Calculated properties

When AgZnIn2 (R-3m) is calculated with DFT-LDA (remark: doubtful), the mean Fermi speed is 9.627 10⁵ m/s. We ran mBEEF on BaAg2ZnSb (Imm2) (remark: doubtful: it includes the strain energy of another functional's geometry) and found that its heat of formation is -0.43 eV atom⁻¹. We ran HSE06 hybrid DFT on ordered In0.2Al0.8P0.2Sb0.8 (I-4) (at 0.5 gigapascals) and found that its (V − V0)/V0 is -0.825 %. Measurements on unstrained FeGe (B20, P213) find a saturation moment per atom of 0.5 μB (bulk, field-saturated helimagnet). When kagome iron monogermanide (-3% strain applied along the [0001] axis) is calculated with r2SCAN-L, the net spin moment is 0.73 μ_B/atom. We ran HSE06 hybrid DFT on Sr4Al5Zn (Amm2) and found that its volume per atom is 29.2 A^3/atom. We ran PET-OMat-S (machine-learned potential) on GeSb2S2Te2 (Pmm2) and found that its heat of formation is -0.06 eV atom⁻¹. When Zr4Ir2Co (R-3m) (+2% biaxial strain parallel to (0001), zero out-of-plane strain) is calculated with GGA-PBEsol, the avg. NN distance rNN is 2.769 Å, the shortest center-to-vertex distance in the Ir coordination polyhedron is 2.763 Å and the first-shell Ir bond distance (max.) is 2.842 Å. When Ni2ZnSi2 (C2/m) is calculated with HSE06 hybrid DFT, the min. optical phonon freq. at Γ (imag. as negative) is 78.50 cm^-1. When TaNb2Mo2W6 (Cm) is calculated with HSE03, the theoretical band-gap energy is 0.00 eV. When CaPbSeS (P4mm) is calculated with HISS, the theoretical band-gap energy is 1.07 eV. When MgMnRh2 (Fm-3m) is calculated with r2SCAN meta-GGA (remark: not the ground state), the theoretical band-gap energy is 0.00 eV. When Ni8Mg (I4/mmm) is calculated with HSE06 hybrid DFT, the theoretical band-gap energy is 0.00 eV. When MnGe (P6/mmm) (spins alternating (0001) planes) is calculated with r2SCAN+rVV10, the volume per atom is 15.0 A^3/atom. We ran HSE06@PBE on Ba2CdN2 (I4/mmm) (-0.5% strain applied along the [110] axis) and found that its theoretical band-gap energy is 1.11 eV. When 4Hb-tantalum(IV) sulfide (P63/mmc) (+1.5% biaxial strain parallel to (0001), zero out-of-plane strain) is calculated with r2SCAN+D3(BJ), the theoretical band-gap energy is 0.00 eV. When BaPtO3 (barium platinate) (P63/mmc) is calculated with vdW-DF3-opt2, the me* is 0.90 m0. When Y4SnTe4 (C2/m) (biaxially strained by +0.75% in the (100) plane) is calculated with GGA-PBEsol, the volume per atom is 31.4 A^3/atom. We ran AM05 on ordered BaTa0.5Nb0.5O3 (P4/mmm) and found that its theoretical band-gap energy is 0.00 eV. We ran HSE06 hybrid DFT on Mg6SnAl (P4/mmm) (+1.5% biaxial strain in the (100) plane, other dimensions held) and found that its DOS near EF (about ±0.2 eV) is 0.351 states/eV per atom. When Sc3Ni2Zn (P4/mmm) is calculated with GGA-PBEsol, the bulk modulus B0 is 104 GPa. We ran PET-OMat-S (machine-learned potential) on CrMnSb2O8 (Cmmm) and found that its Voigt–Reuss–Hill shear modulus is 81.18 GPa, its Young's modulus (Voigt–Reuss–Hill average) is 209.0 GPa, its Voigt-Reuss-Hill Poisson ratio ν_VRH is 0.287, its vL (polycrystal) is 6.880 km/s, its transverse acoustic velocity vT in polycrystalline form is 3.757 km/s and its Debye temperature ΘD from the average sound velocity is 552.5 K. We ran PBEsol+SOC on TaPt7 (C2/m) and found that its DOS near EF (about ±0.2 eV) is 0.789 states/eV per atom. We ran GGA-PBEsol on Mg3Nb6O11 (P-3m1) (biaxially strained by -0.75% in the (10-10) plane) and found that its strain energy per atom is 1.622 meV/atom and its mean in-plane normal stress in the tension-positive convention is -2.674 GPa. When DyNi2Pb (Fm-3m) is calculated with r2SCAN meta-GGA, the heat of formation is -0.15 eV atom⁻¹.